First-principles data

According to HSE06-D3(BJ)//r²SCAN+rVV10, the reaction Zn (adatom) + Ga (top layer) → Zn (top layer) + Ga (adatom) (an adatom's exchange into the top layer) on clean GaSb(110) (1.58 nm² cell) (remark: not checked against measurements) has an activation energy Ea of 0.94 eV and a reverse activation barrier Ea(rev) of 0.82 eV.
According to RPBE//r²SCAN+rVV10, the reaction SiH4(g) → SiH3* + H* (dissociative adsorption) at the two atoms of one dimer (bare Si and bare Si) on clean 2×1-reconstructed Si(001) surface with one As atom at the nearest like surface site to which the reaction site is not bonded (2.36 nm² simulation cell) (remark: r2SCAN+rVV10 missed its lab check on barriers) has an energy barrier measured from the adsorbed state of 0.16 eV, an ETS relative to separated reactants of 0.32 eV, a reverse activation barrier Ea(rev) of 2.07 eV and an energetic span of the reaction path (largest rise from any state to a later one) of 0.32 eV.
At the RPBE//r²SCAN+rVV10 level, the reaction O-H* + O-Hf(NEtMe)3* → (O)2Hf(NEtMe)2* + HNEtMe (later ligand exchange; following O-H* + Hf(NEtMe)4 → O-Hf(NEtMe)3* + HNEtMe; the grafted Hf is bonded to one O of the surface) on non-crystalline SiO2 with 4.1 surface OH per nm² (1.45 nm² simulation cell) (remark: r2SCAN+rVV10 missed its lab check on barriers; may be largely strain; one patch of a glass that a learned potential made) shows an activation energy Ea of 0.16 eV, an Ea,rev (from adsorbed products) of 0.64 eV and an overall barrier height, largest energy difference between any state and a later, higher one, counting desorption of 0.16 eV.
According to rev-vdW-DF2//r²SCAN+rVV10, the reaction C4H12NSi* + H2O → C4H13NOSi + H* at a full inhibitor layer of bis(dimethylamino)dimethylsilane (bound by SiMe2(NMe2)2 + H* → SiC4H12N* + C2H7N; 1.7 per nm²) on non-crystalline HfO2 with 6.7 surface OH groups per square nanometer (1.19 nm² periodic slab model) (remark: r2SCAN+rVV10 missed its lab check on layers' densities and losses; one patch of a glass that a learned potential made; the saddle covers only part of the step) has a reaction barrier from the adsorbed state of 1.47 eV and an ETS relative to the separated reactants of 0.89 eV.
At the rev-vdW-DF2//r²SCAN+rVV10 level, the reaction C5H7O2* + H2 → Hacac + H* at a full inhibitor layer of acetylacetone (enol) (bound by Hacac + OH* → C5H7O2* + H2O; 3.1 per nm²) on non-crystalline Ta2O5 with 4.7 surface OH groups per square nanometer (1.27 nm² periodic slab model) (remark: r2SCAN+rVV10 missed its lab check on layers' densities and losses; one patch of a glass that a learned potential made; the slab has a lower form) shows a reaction barrier from the adsorbed state of 1.19 eV, an ETS relative to the separated reactants of 1.09 eV, an energy of the adsorbed products relative to the separated reactants of 1.09 eV, a net reaction energy with reactants and products at infinite separation of 1.95 eV and a byproduct desorption energy, E_des of 0.87 eV.
At the r²SCAN+rVV10 level, the ligand transfer F* + AlH(CH3)2 → H* + AlF(CH3)2, which hands H to a top Al atom (originally bonded to 2 O and 2 F) on a-Al2O3 with an areal fluorine density of 7.2×10¹⁴ cm⁻² (in-plane supercell area: 1.11 nm2) (remark: this method missed its lab check on barriers; no saddle was found; one patch of a glass that a learned potential made; the barrier may be largely the molecule's release from another site; the surface is metastable, as it has a lower form) shows an energy barrier from the adsorbed state of 1.73 eV.
At the ωB97M-V//r²SCAN+rVV10 level, the reaction H(g) + H* → H2(g) (abstraction by a radical) at a surface N adatom on 2×2-reconstructed GaN(0001) surface with N adatoms and H coverage (1.05 nm² simulation cell) (remark: r2SCAN+rVV10 missed its lab check on barriers) shows an energy barrier measured from the adsorbed state of 0.55 eV, an ETS relative to separated reactants of 0.63 eV, an Ea,rev (from adsorbed products) of 0.25 eV and an overall barrier height, largest energy difference between any state and a later, higher one, counting desorption of 0.63 eV.
At the r²SCAN+rVV10 level, the reaction SnH2* → SnH* + H* (decomposition of an adsorbed fragment; the group's H moves to a surface Si atom that is bonded to its site) bridging neighbouring atoms of two dimers in one row (Si and Si) on otherwise clean Si(001)-2×1 (2.36 nm² cell) (remark: this method missed its lab check on barriers; a state with two lone dangling bonds may have a lower, spin-polarized form) shows an activation energy Ea of 0.58 eV and a reverse activation barrier Ea(rev) of 1.10 eV.
According to rev-vdW-DF2//r²SCAN+rVV10, the reaction [C5H7O2]* + MoCl5 → Cl* + [C5H7O2]MoCl4* at a full inhibitor layer of acetylacetone (enol) (bound by Hacac → C5H7O2* + ½ H2; 3.4 per nm²) on TiN (100), bare (1.78 nm² periodic slab model) (remark: not checked against measurements; from a constrained structure, not a true saddle; the adsorbed precursor is ionized, so this holds only at about one per cell) has a reaction barrier from the adsorbed state of 2.41 eV.
According to rev-vdW-DF2 on r²SCAN+rVV10 geometries, the reaction Si-Si + HF → Si-F + H-Si of one molecule with one Si-Si bond in amorphous SiOₓ with x = 1.5 (modelled as Si44O66) (at the bond with the lowest transition state found) (remark: barely checked against measurements; the glass is a bond-switching model; probably about 0.2 eV too low, to judge by coupled cluster on molecules) has an activation barrier ΔE‡ referenced to the molecule's most stable precursor state at the bond of 0.92 eV.
According to r²SCAN+rVV10, the reaction C6H9* + H2 → hexyne + H* at a full inhibitor layer of 3-hexyne (bound by hexyne → C6H9* + ½ H2; 3.4 per nm²) on bare W(110) (1.48 nm² cell) (remark: this method missed its lab check on layers' densities and losses; a barrierless path may exist; a higher saddle may lie on the way; the saddle may be that of another motion) has a reaction barrier from the adsorbed state of 0.90 eV and an ETS relative to the separated reactants of 0.45 eV.
At the RPBE//r²SCAN+rVV10 level, the etch step *Ti + *OH + HBr(g) → *Ti-Br + H2O(g) (HBr turning OH into H2O; once the site has reacted with 1 HBr) on pristine anatase TiO2(101) (lateral cell size: 1.16 nm²) (remark: not checked against measurements; the barrier may be largely the molecule's release from another site) shows an activation energy Ea with respect to the adsorbed reactant state of 0.51 eV, a TS energy relative to isolated reactants of 0.40 eV, an Ea,rev (from adsorbed products) of 0.49 eV and an overall activation barrier including desorption (largest uphill energy difference from any state to a later one) of 0.51 eV.
At the HSE06-D3(BJ)//r²SCAN+rVV10 level, the etch step (*Ge)2(*GeH)GeH + H2O(g) → (*Ge)(*GeH)GeH(OH) + *GeH (H2O breaking the Ge-Ge back bond) on Ge(100)(2×1)-H, one H atop each dimer atom (in-plane supercell area: 1.28 nm2) (remark: r2SCAN+rVV10 missed its lab check on barriers) shows an energy barrier from the adsorbed state of 1.82 eV, a transition state energy with respect to the separated reactants of 1.59 eV, a barrier height for the reverse reaction of 0.75 eV and an effective barrier, defined as the largest rise from any state to a later state of 1.82 eV.
At the rev-vdW-DF2 on r²SCAN+rVV10 geometries level, the reaction Si-O + HF → Si-F + H-O of one molecule with one Si-O bond in amorphous SiOCN with 11% H (modelled as Si40O40N18C10H14) (at the bond with the lowest transition state found) (remark: barely checked against measurements; the glass is a bond-switching model; probably about 0.2 eV too low, to judge by coupled cluster on molecules) shows an activation barrier ΔE‡ referenced to the molecule's most stable precursor state at the bond of 0.71 eV.
At the r²SCAN+rVV10 level, the reaction N-H* + SiMe2(nOct)(NMe2) → N-SiMe2(nOct)* + HNMe2 (SiMe2(nOct)(NMe2) = (dimethylamino)dimethyl(octyl)silane) on amorphous Si3N4 with 4.3 NH2 and 4.3 NH per nm² (2.33 nm² cell) (remark: this method missed its lab check on barriers; its edge-sharing tetrahedra may be unusually reactive; one patch of a glass that a learned potential made; the slab has a lower form) shows a reaction barrier from the adsorbed state of 1.52 eV and an ETS relative to the separated reactants of 0.42 eV.
At the HSE06-D3(BJ)//r²SCAN+rVV10 level, the ligand transfer F* + AlCl(CH3)2 → CH3* + AlFCl(CH3), which hands CH3 to a top Ga atom (originally bonded to 3 F and 2 O) on fluorinated beta-Ga2O3(010), 11.6 F/nm² (in-plane supercell area: 1.37 nm2) (remark: r2SCAN+rVV10 missed its lab check on barriers; a higher saddle may lie on the way; the saddle covers only a later part of the step; the saddle may be that of another motion; the surface is metastable, as it has a lower form) shows a transition-state energy relative to the initial state of the path of 0.03 eV, a transition state energy with respect to the separated reactants of -2.51 eV and a maximum energy climb along the path through desorption, from any state to a later one of 1.57 eV.
At the rev-vdW-DF2//r²SCAN+rVV10 level, the ligand transfer F* + Si(CH3)4 → CH3* + SiF(CH3)3, which hands CH3 to a top Zr atom (originally bonded to 5 F and 3 O) on m-ZrO2(-111) fluorinated to 18.0 F per nm² (in-plane supercell area: 1.33 nm2) (remark: r2SCAN+rVV10 missed its lab check on barriers; a higher saddle may lie on the way; a lower path may exist; other bonds change too; the starting site has a lower form; the surface is metastable, as it has a lower form) shows an energy barrier from the adsorbed state of 1.63 eV, a transition state energy with respect to the separated reactants of 1.32 eV and a reverse activation barrier relative to the adsorbed products of 0.88 eV.
According to r²SCAN+rVV10, the reaction HfCpCl3 → Hf(C5H5)Cl2* + Cl* (HfCpCl3 = trichloro(cyclopentadienyl)hafnium) on pristine Pt(111) (1.07 nm² periodic slab model) (remark: this method missed its lab check on barriers; its electronic state is in doubt) has a reaction barrier from the adsorbed state of 0.22 eV and an ETS relative to the separated reactants of -1.78 eV.
According to r²SCAN+rVV10, the etch step CF3I(g) → CF3 (on 1 O and 2 Sr) + I (on 2 Sr) (CF3I breaking its C-I bond) on tetragonal SrTiO3(001) (clean, SrO-terminated) (in-plane supercell area: 1.21 nm2) (remark: not checked against measurements) has an energy barrier from the adsorbed state of 1.70 eV, a transition state energy with respect to the separated reactants of 0.75 eV and a barrier height for the reverse reaction of 4.43 eV.
According to RPBE//r²SCAN+rVV10, the reaction CH3(g) + H* → CH4(g) (abstraction by a radical) at a surface C atom on H-covered diamond(001)-2×1 (1.01 nm² simulation cell) (remark: r2SCAN+rVV10 missed its lab check on barriers) has an energy barrier measured from the adsorbed state of 0.49 eV, an ETS relative to separated reactants of 0.54 eV, an Ea,rev (from adsorbed products) of 0.71 eV and an overall barrier height, largest energy difference between any state and a later, higher one, counting desorption of 0.54 eV.
At the r²SCAN+rVV10 level, the reaction Al (second layer) + Si (top layer) → Al (top layer) + Si (second layer) (direct exchange between the top two layers; the two bonded atoms swap places directly, with no adatom or vacancy to help) on biaxially strained (+1.5%) clean Si(001)-(2×1) (2.44 nm² simulation cell) (remark: not checked against measurements; a bare dimer is flat rather than buckled in some state; on this stretched face a flat dimer may be lower) shows an activation energy Ea of 1.69 eV and a reverse activation barrier Ea(rev) of 2.10 eV.
According to HSE06-D3(BJ)//r²SCAN+rVV10, the ligand transfer O* + BBr3 → O-BBr2* + Br*, which hands Br to a top Mo atom (originally bonded to 6 O) on clean (010) facet of α-MoO3 (in-plane supercell area: 1.29 nm2) (remark: not checked against measurements; a higher saddle may lie on the way; its electronic state is in doubt; the slab may be too thin) has an energy barrier from the adsorbed state of 0.53 eV and an effective barrier, defined as the largest rise from any state to a later state of 0.53 eV.
According to r²SCAN+rVV10, the reaction O-H* + SnCl4 → O-SnCl3* + HCl on a-Si2N2O with mixed termination (1.7 NH2 + 3.4 OH + 3.4 NH per nm²) (1.18 nm² periodic slab model) (remark: this method missed its lab check on barriers; its edge-sharing tetrahedra may be unusually reactive; one patch of a glass that a learned potential made; the slab has a lower form) has a reaction barrier from the adsorbed state of 0.97 eV and an ETS relative to the separated reactants of -0.42 eV.
According to r²SCAN+rVV10, the reaction Cl* + H* → HCl(g) (recombinative desorption) at neighbouring atoms of two dimers in one row (Ge-Cl and Sn-H) on otherwise uncovered germanium (001) surface with 2×1 periodicity (2.56 nm² simulation cell) (remark: this method missed its lab check on barriers) has an activation energy Ea of 1.11 eV, an Ea,rev (from adsorbed products) of 0.09 eV and an overall barrier height, largest energy difference between any state and a later, higher one, counting desorption of 1.37 eV.